DFT results

[DFT-HSE06] marcasite-type RuP2 (Pnnm): theoretical lowest direct band-gap energy E_dir = 1.791 eV